Calculated properties

Q: What does r²SCAN give for NaKGe7 (11-20) (#156) (12.6 Å film)?
A: The vacuum work function is 2.65 eV.

Q: What does GGA-PBEsol give for FeMnGe4 (100) (#97) (11.7 Å film)?
A: The vacuum work function is 4.63 eV.